First-principles data

wurtzite-type Al0.75Sc0.25N with gallium substituted on 8.33% of the cation sites, (0001)-oriented film at +1% biaxial strain, single Al32Sc12Ga4N48 special quasirandom structure
functional: r²SCAN+rVV10
remark: this method missed its lab check
optical permittivity perpendicular to c: 4.90
optical permittivity along c: 5.12

B and La co-doped wurtzite AlN (12.5% and 12.5% of cation sites, respectively), zero stress, one Al36B6La6N48 special quasirandom structure (SQS)
functional: DFT-HSE06
remark: the same calculation in r2SCAN+rVV10 missed its lab check
optical permittivity perpendicular to c: 4.80
optical permittivity along c: 4.90

Ca and Hf co-doped wurtzite AlN (8.33% and 8.33% of cation sites, respectively), (0001)-oriented film at +3% biaxial strain, single Al40Ca4Hf4N48 special quasirandom structure
functional: DFT-PBEsol
remark: the same calculation in r2SCAN+rVV10 missed its lab check
optical permittivity perpendicular to c: 5.09
optical permittivity along c: 5.38

wurtzite Ga0.75Sc0.25N with Lu on 12.5% of the cation sites, stress-free, one quasi-random Ga30Sc12Lu6N48 cell
functional: DFT (LDA)
remark: the same calculation in r2SCAN+rVV10 missed its lab check
optical permittivity perpendicular to c: 6.24
optical permittivity along c: 6.49

wurtzite-type AlN with gadolinium substituted on 8.33% of the cation sites, (0001)-oriented film at +1% biaxial strain, single Al44Gd4N48 special quasirandom structure
functional: DFT-PBEsol
remark: the same calculation in r2SCAN+rVV10 missed its lab check
optical permittivity perpendicular to c: 4.94
optical permittivity along c: 5.12

wurtzite-type AlN with lanthanum substituted on 33.3% of the cation sites, (0001)-oriented film at +2% biaxial strain, single Al32La16N48 special quasirandom structure
functional: DFT-r2SCAN
remark: the same calculation in r2SCAN+rVV10 missed its lab check
optical permittivity perpendicular to c: 5.96
optical permittivity along c: 5.90

(Mg, Hf)-codoped wurtzite AlN (25% and 25% of cation sites, respectively) with alternating doped and undoped basal planes, Al24Mg12Hf12N48 supercell, zero stress
functional: DFT (LDA)
remark: the same calculation in r2SCAN+rVV10 missed its lab check
optical permittivity perpendicular to c: 5.57
optical permittivity along c: 5.87

wurtzite-type Ga0.75Sc0.25N with aluminum substituted on 50% of the cation sites, zero stress, one Al24Sc12Ga12N48 special quasirandom structure (SQS)
functional: DFT-HSE06
remark: the same calculation in r2SCAN+rVV10 missed its lab check
optical permittivity perpendicular to c: 4.83
optical permittivity along c: 5.00

wurtzite AlN with Y on 16.7% of the cation sites, (0001) film at -3% biaxial strain, one quasi-random Al40Y8N48 cell
functional: r²SCAN+rVV10
remark: this method missed its lab check
optical permittivity perpendicular to c: 4.70
optical permittivity along c: 4.89

Zn and Ta co-doped wurtzite GaN (8.33% and 4.17% of cation sites, respectively), zero stress, one Ga42Zn4Ta2N48 special quasirandom structure (SQS)
functional: DFT-PBEsol
remark: the same calculation in r2SCAN+rVV10 missed its lab check
optical permittivity perpendicular to c: 6.11
optical permittivity along c: 6.31

wurtzite AlN with B on 4.17% of the cation sites, (0001) film at 0% biaxial strain, one quasi-random Al46B2N48 cell
functional: DFT-r2SCAN
remark: the same calculation in r2SCAN+rVV10 missed its lab check
optical permittivity perpendicular to c: 4.22
optical permittivity along c: 4.40

wurtzite-type GaN with gadolinium substituted on 8.33% of the cation sites, (0001)-oriented film at -2% biaxial strain, single Ga44Gd4N48 special quasirandom structure
functional: DFT-r2SCAN
remark: the same calculation in r2SCAN+rVV10 missed its lab check
optical permittivity perpendicular to c: 5.52
optical permittivity along c: 5.80

Mg and Zr co-doped wurtzite AlN (16.7% and 16.7% of cation sites, respectively), (0001)-oriented film at +3% biaxial strain, single Al32Mg8Zr8N48 special quasirandom structure
functional: r²SCAN+rVV10
remark: this method missed its lab check
optical permittivity perpendicular to c: 4.99
optical permittivity along c: 5.24

wurtzite-type Al0.75Sc0.25N with yttrium substituted on 8.33% of the cation sites, (0001)-oriented film at -2% biaxial strain, single Al32Sc12Y4N48 special quasirandom structure
functional: DFT-r2SCAN
remark: the same calculation in r2SCAN+rVV10 missed its lab check
optical permittivity perpendicular to c: 5.01
optical permittivity along c: 5.17

wurtzite Al0.75Sc0.25N with Ca on 8.33% of the cation sites and Zr on 8.33% of the cation sites, stress-free, one quasi-random Al28Sc12Zr4Ca4N48 cell
functional: DFT-PBEsol
remark: the same calculation in r2SCAN+rVV10 missed its lab check
optical permittivity perpendicular to c: 5.70
optical permittivity along c: 6.02

wurtzite GaN with Sc on 33.3% of the cation sites, stress-free, one quasi-random Ga32Sc16N48 cell
functional: DFT-r2SCAN
remark: the same calculation in r2SCAN+rVV10 missed its lab check
optical permittivity perpendicular to c: 5.73
optical permittivity along c: 5.91

Ca and Ti co-doped wurtzite AlN (16.7% and 16.7% of cation sites, respectively), (0001)-oriented film at -2% biaxial strain, single Al32Ca8Ti8N48 special quasirandom structure
functional: r²SCAN+rVV10
remark: this method missed its lab check
optical permittivity perpendicular to c: 5.15
optical permittivity along c: 5.35

wurtzite-type Al0.75Sc0.25N with yttrium substituted on 2.08% of the cation sites, zero stress, one Al35Sc12YN48 special quasirandom structure (SQS)
functional: DFT-PBEsol
remark: the same calculation in r2SCAN+rVV10 missed its lab check
optical permittivity perpendicular to c: 5.28
optical permittivity along c: 5.54

wurtzite AlN with Zn on 16.7% of the cation sites and Ti on 16.7% of the cation sites, (0001) film at -1% biaxial strain, one quasi-random Al32Zn8Ti8N48 cell
functional: DFT (LDA)
remark: the same calculation in r2SCAN+rVV10 missed its lab check
optical permittivity perpendicular to c: 5.73
optical permittivity along c: 6.10

oxygen-doped wurtzite Al0.75Sc0.25N (12.5% of the anion sites) with 4.17% compensating cation vacancies, zero stress, one Al34Sc12N42O6 special quasirandom structure (SQS)
functional: r²SCAN+rVV10
remark: this method missed its lab check
optical permittivity perpendicular to c: 4.55
optical permittivity along c: 4.69

wurtzite-type AlN with scandium substituted on 33.3% of the cation sites, (0001)-oriented film at +2% biaxial strain, single Al32Sc16N48 special quasirandom structure
functional: DFT (LDA)
remark: the same calculation in r2SCAN+rVV10 missed its lab check
optical permittivity perpendicular to c: 5.42
optical permittivity along c: 5.79

wurtzite-type AlN with scandium substituted on 25% of the cation sites, (0001)-oriented film at 0% biaxial strain, single Al36Sc12N48 special quasirandom structure
functional: r²SCAN+rVV10
remark: this method missed its lab check
optical permittivity perpendicular to c: 4.79
optical permittivity along c: 5.01

wurtzite GaN with La on 8.33% of the cation sites, (0001) film at +2% biaxial strain, one quasi-random Ga44La4N48 cell
functional: DFT-r2SCAN
remark: the same calculation in r2SCAN+rVV10 missed its lab check
optical permittivity perpendicular to c: 5.98
optical permittivity along c: 5.96

wurtzite ZnO with Be on 8.33% of the cation sites, stress-free, one quasi-random Zn44Be4O48 cell
functional: DFT-PBEsol
remark: the same calculation in r2SCAN+rVV10 missed its lab check
optical permittivity perpendicular to c: 4.83
optical permittivity along c: 4.92